| Crystal | Space group | System | Theory | Remark | Result | expt. |
|---|---|---|---|---|---|---|
| W6RhPt | P4/mmm | - | GGA-PBEsol | - | density of electronic states g(E) within roughly 0.4 eV on either side of the Fermi level 0.847 states/eV per atom | - |
| Bi₂SO₅ | Aem2 | neutral Oᵢ center, 32-atom host supercell, chemical potentials taken from the elemental phases | vdW-DF-cx | doubtful: it includes the strain energy of another functional's geometry | formation enthalpy 0.80 eV | - |
| Pb₂SnS₂Te | P3m1 | neutral Sᵢ center, 24-atom simulation cell | r²SCAN | - | calculated maximum gap around the Fermi energy 0.432 eV; calculated gap between the highest occupied and lowest unoccupied levels 0.432 eV | - |
| rhombohedral Al₄C₃ | R3̄m | - | HSE | - | calculated maximum gap around the Fermi energy 2.161 eV; calculated gap between the highest occupied and lowest unoccupied levels 2.161 eV | band gap = 3.0 eV (approximate value) |
| SnGeO₄(100) slab | Cmmm | d_slab = 12.9 Å | GGA-PBEsol | - | conduction band minimum below the vacuum level 7.17 eV | - |
| InGa₃Te₄ | I4̄2m | - | GGA-PBE | doubtful: the gap is so narrow that the bands may be crossed or inverted | calculated E_gap 0.06 eV | - |
| Ag2AlGaTe4 | I-4 | - | MACE-MPA-0 (machine-learned potential) | - | formation enthalpy -0.36 eV/atom | - |
| millerite (NiS) | R3m | (112̄0) slab, d_slab = 18.8 Å | r²SCAN | - | vacuum work function 5.46 eV | - |
| GaAl₃As₄(112̄0) slab | R3m | d_slab = 4.0 Å | DFT-LDA | - | conduction band minimum below the vacuum level 3.97 eV | - |
| Pt₂GeSi(010) slab | Pmc2₁ | d_slab = 6.0 Å | r²SCAN | - | vacuum work function 4.78 eV | - |
| ZrMoN₂ | P6̄m2 | - | GGA-PBEsol | - | volume per atom 10.9 Å^3/atom | - |
| pilsenite (Bi₄Te₃) | - | neutral Nᵢ center, supercell of 28 atoms, under tellurium-rich conditions | MACE-MPA-0+D3(BJ) (machine-learned potential) | - | formation enthalpy 2.15 eV | - |